DFT results

formula	space group	functional	remark	result
monoclinic K5IO6	C2/m	HSE06	-	computed least direct gap 3.61 eV; computed band gap with spin-orbit coupling 3.55 eV; computed least direct gap with spin-orbit coupling 3.61 eV
trigonal Ba3CeSn2O9	P-3m1	r²SCAN	-	computed least direct gap 2.59 eV; computed band gap with spin-orbit coupling 2.53 eV
orthorhombic Sm3TaO7	Cmcm	HSE06	4f levels left out	computed least direct gap 5.37 eV; computed band gap with spin-orbit coupling 4.96 eV; computed least direct gap with spin-orbit coupling 5.21 eV
orthorhombic CuCdPtO4	Imma	HSE06	-	computed least direct gap 2.85 eV; computed band gap with spin-orbit coupling 2.76 eV